We ran PBEsol on HSE06 geometries on the Si–Si complex (Si_Hf–Si_Hf) in zircon-type hafnium(IV) silicate (charge -1, spin 1/2, about C1 symmetry, nucleus: Si with 4 O at 1.60 to 1.68 Å, part of the defect, 2.89 Å from the atom with the most spin) (remark: this charge is never the stable one) and found that its integrated spin magnetization in the atom's Voronoi volume is 0.035 electrons.
We ran hybrid DFT (HSE06) on a S-on-C substitution neighboring a vanadium-on-Si substitution in 4H-carborundum (4H polytype, charge +2, spin 1/2, on the quasi-cubic site of C and the quasi-cubic site of Si, about Cs symmetry, nucleus: Si with 4 C at 1.86 to 1.90 Å, 3.23 Å from the atom with the most spin, mean of 2 alike) and found that its integrated spin magnetization in the atom's Voronoi volume is 0.003 electrons, its PAW-sphere s spin population of the atom is 0.001 electrons and its local p-channel spin population (PAW-sphere projection) is 0.001 electrons.
We ran r2SCAN on HSE06 geometries on Hg at a substitutional site in cubic carbon (C) (Fd-3m, #227) (charge -1, spin 1/2, about C3v symmetry, nucleus: Hg with 4 C at 1.92 to 1.96 Å, part of the defect, 1.96 Å from the atom with the most spin) and found that its integrated spin magnetization in the atom's Voronoi volume is 0.150 electrons.
When Hf on La's site next to Y on La's site in hexagonal La2O3 (P-3m1) (charge 0, spin 1/2, about C1 symmetry, nucleus: La with 7 O at 2.37 to 3.11 Å, 3.62 Å from the atom with the most spin) is calculated with DD-PBE0 on HSE06 geometries, the integrated spin magnetization in the atom's Voronoi volume is 0.130 electrons.
When Au on Si's site next to Sb on Si's site in diamond cubic Si (Fd-3m) (charge 0, spin 1, about C3v symmetry, nucleus: Si with 4 Si at 2.36 Å, 5.9 Å from the atom with the most spin, mean of 6 alike) is calculated with PBEsol on HSE06 geometries (remark: the ground state is unsure), the integrated spin magnetization in the atom's Voronoi volume is 0.034 electrons.
We ran hybrid DFT (HSE06) on the Al–Y complex (Al_Zr–Y_Hf) in hafnium zirconate (HfZrO4) (Pc, #7) (polar orthorhombic phase, Hf and Zr in alternate (001) planes, charge -1, spin 1/2, about C1 symmetry, nucleus: Y with 7 O at 2.14 to 2.43 Å, part of the defect, 2.43 Å from the atom with the most spin) (remark: this charge is never the stable one) and found that its integrated spin magnetization in the atom's Voronoi volume is -0.003 electrons, its local p-channel spin population (PAW-sphere projection) is -0.001 electrons and its d-orbital spin population in the atom's PAW sphere is -0.004 electrons.
We ran hybrid DFT (HSE06) on the Mg–Mg complex (Mg_B–Mg_B) in c-boron nitride (charge 0, spin 1, about C2v symmetry, nucleus: B with 4 N at 1.47 to 1.59 Å, 1.47 Å from the atom with the most spin, mean of 2 alike) (remark: probably depends on the cell's size) and found that its integrated spin magnetization in the atom's Voronoi volume is -0.007 electrons, its PAW-sphere s spin population of the atom is -0.004 electrons and its local p-channel spin population (PAW-sphere projection) is -0.013 electrons.
When a Rh-on-Zr substitution in monoclinic zirconium oxide (P2_1/c, #14) (charge 0, spin 1/2, about C1 symmetry, nucleus: Zr with 7 O at 2.07 to 2.27 Å, 3.61 Å from the atom with the most spin) is calculated with r2SCAN on HSE06 geometries, the integrated spin magnetization in the atom's Voronoi volume is 0.003 electrons.
We ran r2SCAN on HSE06 geometries on Mn on Si's site in zinc-blende SiGe (F-43m) (an ordered alloy, charge 0, spin 3/2, about C3v symmetry, nucleus: Si with 4 Ge at 2.40 Å, 7.84 Å from the atom with the most spin, mean of 6 alike) (remark: may be spin-contaminated; sensitive to the k-mesh) and found that its integrated spin magnetization in the atom's Voronoi volume is -0.012 electrons.
We ran PBEsol on HSE06 geometries on the Cd–H complex (Cd_Ga–H_i) in zinc-blende gallium monophosphide (F-43m, #216) (charge -1, spin 1/2, about C3v symmetry, nucleus: P with 3 Ga at 2.32 to 2.33 Å and 1 Cd at 2.50 Å, 5.6 Å from the atom with the most spin, mean of 3 alike) (remark: this charge is never the stable one) and found that its integrated spin magnetization in the atom's Voronoi volume is 0.021 electrons.
We ran r2SCAN on HSE06 geometries on Li on Zn's site next to Sn on Ga's site in InGaZnO4 (P2/m) (Ga and Zn ordered in rows, charge +1, spin 1/2, about C1 symmetry, nucleus: Sn with 5 O at 1.96 to 2.08 Å, part of the defect, 4.14 Å from the atom with the most spin) and found that its integrated spin magnetization in the atom's Voronoi volume is 0.000 electrons.
We ran r2SCAN on HSE06 geometries on the Ga–N complex (Ga_As–N_As) in zinc-blende gallium monoarsenide (F-43m, #216) (charge +1, spin 1/2, about C1 symmetry, nucleus: Ga with 3 As at 2.43 to 2.45 Å and 1 Ga at 2.56 Å, 2.56 Å from the atom with the most spin) and found that its integrated spin magnetization in the atom's Voronoi volume is 0.186 electrons.
We ran hybrid DFT (HSE06) on a W-on-Hf substitution in polar orthorhombic hafnium dioxide (Pca2_1, #29) (charge -3, spin 1/2, about C1 symmetry, nucleus: Hf with 7 O at 2.04 to 2.51 Å, 2.94 Å from the atom with the most spin) (remark: the electron may be partly the host's own) and found that its integrated spin magnetization in the atom's Voronoi volume is -0.019 electrons and its d-orbital spin population in the atom's PAW sphere is -0.016 electrons.
We ran PBEsol on HSE06 geometries on a Hg-on-Si substitution in β-trisilicon tetranitride (charge +1, spin 3/2, about C1 symmetry, nucleus: Si with 4 N at 1.71 to 1.75 Å, 4.2 Å from the atom with the most spin, mean of 2 alike) (remark: the ground state is unsure) and found that its integrated spin magnetization in the atom's Voronoi volume is 0.002 electrons.
When the C–C complex (C_P–C_P) in zinc-blende indium monophosphide (F-43m, #216) (charge +1, spin 1/2, about Cs symmetry, nucleus: C with 1 C at 1.26 Å and 3 In at 2.34 to 2.57 Å, part of the defect, 5.12 Å from the atom with the most spin) is calculated with r2SCAN on HSE06 geometries (remark: this charge is never the stable one), the integrated spin magnetization in the atom's Voronoi volume is -0.001 electrons.
When Cd on Sn's site in rutile SnO2 (P42/mnm) (charge +1, spin 3/2, about C1 symmetry, nucleus: Sn with 6 O at 2.06 to 2.07 Å, 3.92 Å from the atom with the most spin, mean of 2 alike) is calculated with hybrid DFT (HSE06), the integrated spin magnetization in the atom's Voronoi volume is -0.002 electrons, the PAW-sphere s spin population of the atom is -0.003 electrons, the local p-channel spin population (PAW-sphere projection) is -0.002 electrons, the d-orbital spin population in the atom's PAW sphere is 0.004 electrons and the f-electron spin density integrated over the atomic PAW sphere is 0.001 electrons.
We ran PBEsol on HSE06 geometries on a Rh interstitial defect in wurtzite gallium mononitride (charge +1, spin 1, about C3v symmetry, nucleus: Rh with 6 N at 2.22 to 2.43 Å and 6 Ga at 2.29 to 2.61 Å, part of the defect and with the most spin) and found that its integrated spin magnetization in the atom's Voronoi volume is 1.240 electrons.
We ran hybrid DFT (HSE06) on a Ge-on-Y substitution in bixbyite yttrium(III) oxide (charge 0, spin 1/2, on the Y site with 6 O at a mean 2.28 Å, about C3 symmetry, nucleus: Y with 6 O at 2.27 to 2.32 Å, 5.45 Å from the atom with the most spin, mean of 3 alike) (remark: this charge is never the stable one) and found that its integrated spin magnetization in the atom's Voronoi volume is 0.000 electrons.
We ran PBEsol on HSE06 geometries on a Ta-on-Ga substitution in monoclinic gallia (charge +1, spin 1/2, on the Ga site with 6 O at a mean 2.00 Å, about Cs symmetry, nucleus: Ta with 6 O at 1.97 to 2.14 Å, part of the defect and with the most spin) (remark: sensitive to the k-mesh) and found that its integrated spin magnetization in the atom's Voronoi volume is 0.465 electrons.
When a P-on-Si substitution in tetragonal zirconium(IV) silicate (ZrSiO4) (I4_1/amd, #141) (charge 0, spin 1/2, about Cs symmetry, nucleus: Si with 4 O at 1.61 to 1.63 Å, 3.67 Å from the atom with the most spin, mean of 2 alike) is calculated with hybrid DFT (HSE06) (remark: this charge is never the stable one), the integrated spin magnetization in the atom's Voronoi volume is 0.005 electrons, the local p-channel spin population (PAW-sphere projection) is 0.002 electrons and the d-orbital spin population in the atom's PAW sphere is 0.002 electrons.